Computed values

r2SCAN+U predicts that Mg<sub>3</sub>NiO<sub>4</sub> (I4/mmm, tetragonal) has a shear modulus of 128 GPa and a modulus of elasticity of 310 GPa.
r2SCAN+rVV10 gives PbZr<sub>4</sub>S<sub>8</sub> (R-3m, rhombohedral) a lowest antisite pair formation energy of 1.38 eV.
r2SCAN meta-GGA gives a (112)-oriented LaPd<sub>2</sub>Ga<sub>2</sub> surface (P4/nmm, tetragonal) a surface energy γ of 1.08 J m⁻².
r2SCAN meta-GGA predicts that SmMnSbO (P4/nmm) has a lowest antisite pair formation energy of 4.58 eV.